DFT results

We ran r²SCAN+U on TiSnNbO6 (space group P-31c) and found that its L* value is 36, its a* is 4, its b* is -7 and its metric chroma C*_ab is 8.
When KLaSiO4 (space group Pnma) is calculated with DFT-HSE06, the computed minimum direct band gap is 6.47 eV and the computed electronic band gap E_g with SOC included is 6.46 eV.
We ran DFT-r2SCAN on manganese metal (Mn) (space group I-43m) and found that its unscreened Drude plasma frequency ħω_p is 1.29 eV, its lowest-energy plasmon is 12.78 eV, its plasmonic quality factor −ε_1/ε_2 at 633 nm is 0.00, its solar energy absorption of an opaque layer is 44 %, its visible light transmittance of a 10 nm film is 27 % and its absorptive part ε_2 of the interband dielectric function averaged from 800 to 2500 nm is 43.
We ran r²SCAN+rVV10 on LaSnSb2 (space group P4/nmm) and found that its ε″ (interband, 3 eV) is 16 and its ε″ (interband, 5 eV) is 7.1.
We ran r²SCAN shifted to the HSE06 gap on K2(H2O2)(C2O4) (space group C2/c) and found that its zero-frequency electronic refractive index is 1.54, its high-frequency dielectric constant is 2.38, its RI at 589 nm is 1.56, its Δn(λ → ∞) is 0.059, its 589 nm birefringence is 0.063 and its Abbe number (ν_d) is 59.
We ran DFT-r2SCAN on YScCF2 (space group P3m1) and found that its 4d-projected electron count per Y site in the occupied bands is 1.6, its normalized first moment of the occupied Y 4d projected density of states about the VBM is -3.12 eV, its 3d-projected electron count per Sc site in the occupied bands is 1.4, its normalized first moment of the occupied Sc 3d projected density of states about the VBM is -2.42 eV, its 2p-projected electron count per C site in the occupied bands is 3.5 and its normalized first moment of the occupied C 2p projected density of states about the VBM is -0.82 eV.
When HfTiMoPd (space group P4mm) is calculated with DFT-r2SCAN, the atomic volume is 17 Å3/atom.
We ran r²SCAN shifted to the HSE06 gap on Mg2(PO4)Cl (space group Pna21) and found that its direct absorption edge (α = 1 μm⁻¹) is 7.12 eV, its computed absorption edge offset above E_g is 0.26 eV, its direct absorption edge (α = 10 μm⁻¹) is 8.25 eV, its direct absorption coefficient at 589 nm is 0.00 per μm and its photovoltaic efficiency limit of a 0.5 μm film from direct optical transitions is 0.0 %.
We ran r²SCAN+rVV10 on C20H12Cl2HgN2 (space group P2/c) and found that its effective hole mass parallel to b is 1.2 mₑ and its hole effective mass at 12° from [10−1] is 24 mₑ.
When CrMnBeAl (space group F-43m) is calculated with DFT-r2SCAN, the formation energy is -0.1 eV/atom.
When Ag5SbS4Cl2 (space group Amm2) is calculated with DFT-r2SCAN, the atomic volume is 23 Å3/atom.
We ran DFT-r2SCAN on NiGaGe (space group R-3m) and found that its 3d-projected electron count per Ni site in the occupied bands is 8.9, its occupied Ni 3d band centre relative to E_F is -2.47 eV, its 4s-projected electron count per Ga site in the occupied bands is 1.1, its occupied Ga 4s band centre relative to E_F is -6.91 eV, its 4p-projected electron count per Ga site in the occupied bands is 2.1 and its occupied Ga 4p band centre relative to E_F is -4.25 eV.
When Mg3Pt2 (space group C2/m) is calculated with DFT-r2SCAN, the hyperbolic window width is 0.00 eV and the absorptive part ε_2 of the interband dielectric function averaged from 800 to 2500 nm is 55.
We ran DFT-r2SCAN on Nb3Fe8Ni (space group R3m) and found that its N_4d(E_F) of Nb in states/(eV·Nb atom) is 1.37, its N_3d(E_F) of Fe in states/(eV·Fe atom) is 0.65 and its N_3d(E_F) of Ni in states/(eV·Ni atom) is 1.21.
When Ag2TiV2Te6 (space group C2/m) is calculated with DFT-HSE06, the computed energy gap is 0.0 eV.
When Ca2Mg3 (space group P4/mmm) is calculated with DFT-r2SCAN, the C_abs/V of a small sphere in water (400–700 nm) is 30 μm²/μm³ and the C_abs/V of a small sphere in water (700–1350 nm) is 4.1 μm²/μm³.